Simulation summary

vacuum-separated Hf0.5Zr0.5O2 (001) slab containing 6 cation planes and constructed from the tetragonal structure (space group P42/nmc), indexed on a 3.6 × 3.6 × 5.2 Å cell, Hf and Zr in alternate planes, at +3% biaxial strain, bare, held to its symmetry; one-shot HSE06 on r²SCAN+rVV10 orbitals and geometries (remark: not checked against measurements; keeps its phase only while its symmetry is held); surface energy (mean of both faces, relative to the equally strained crystal) 1.3 J m⁻²; excess energy over the strain-free bulk monoclinic polymorph (P21/c) 597.5 meV per cation
vacuum-separated ZrO2 (112) slab containing 8 cation planes and constructed from the tetragonal structure (space group P42/nmc), Miller indices referred to a 3.6 × 3.6 × 5.2 Å cell, 4 H2O adsorbed per 37 Å² surface cell on each side; one-shot HSE06 on r²SCAN+rVV10 orbitals and geometries (remark: the same calculation in r2SCAN+rVV10 missed its lab check; it may have no barrier to the lower form; only metastable); surface energy (mean of both faces, relative to the crystal and free H2O at 0 K) -0.4 J m⁻²; E_ads per H2O on the clean slab (negative if exothermic) -1.153 eV
antipolar Pbca HfO2 (010) slab in vacuum (6 cation layers), Miller indices referred to a 10.0 × 5.2 × 5.0 Å cell, 5 H2O adsorbed per 50 Å² surface cell on each side; PBEsol on r²SCAN+rVV10 geometries (remark: the same calculation in r2SCAN+rVV10 missed its lab check); surface energy (mean of both faces, relative to the crystal and free H2O at 0 K) -0.3 J m⁻²; E_ads per H2O on the clean slab (negative if exothermic) -1.340 eV
tungsten disilicide(213) slab in I4/mmm, axes: 3.2 × 3.2 × 7.9 Å; optB88-vdW//rev-vdW-DF2 (remark: not checked against measurements); surface energy 2.5 J m⁻²
free-standing (101)-oriented anatase TiO2 film (I41/amd, 6 cation layers thick), nothing adsorbed on either face; PBEsol in Quantum ESPRESSO on r²SCAN+rVV10 geometries (remark: not checked against measurements); surface energy (mean of both faces) 0.6 J m⁻²
RuAl in Pm-3m, (3 2 -1) surface, unreconstructed, vicinal to (110); PBEsol (remark: not checked against measurements); surface energy 2.8 J m⁻²